## α-cristobalite SiO2(101) with 4.9 single silanols per nm², C atom (in C12H16HfN; bonded to 3 C and Hf; one of 2 alike) of the adsorbed product of the step O-Hf(MeCp)2(OMe)* + NH3 → O-Hf(MeCp)2(NH2)* + MeOH (earlier: Hf(MeCp)2Me(OMe) binds at O-H and loses Me as CH4), coverage 0.61 per nm²
r²SCAN on r²SCAN+rVV10 geometries results
remark: the product may have lower forms
atoms-in-molecules (AIM) charge on C in the ground state: -0.18 e
Q_Bader of C (final state, incl. core-hole charge): -1.26 e
Bader electrons gained by the adsorbate upon core-hole creation (overestimates the charge transfer): 0.09
range of initial-state C 1s core-level shifts among like atoms (max − min): 0.11 eV